MoF3 (space group Cmcm), (110) surface / r²SCAN+U / IP: 7.84 eV